Simulation summary

Compound  Space group  Theory  Remark  Result
strontium thorium silver sulfide Sr2ThAg2S5  #12  HSE06 hybrid DFT  -  lowest ω_opt(Γ) (< 0 if imaginary) 36.69 1/cm
potassium thallium sulfide KTlS3  #36  GW (G0W0@HSE06)  -  calculated bandgap 2.26 eV
IrNiCuAl  F-43m  MACE-MPA-0 (machine-learned potential)  -  incompressibility 197 GPa
BiCd3ClI2  #6  MACE-MPA-0 (machine-learned potential)  doubtful: it relaxed to a cell whose proportions differ from the given one's by over 8%  lowest ω_opt(Γ) (< 0 if imaginary) 15.32 1/cm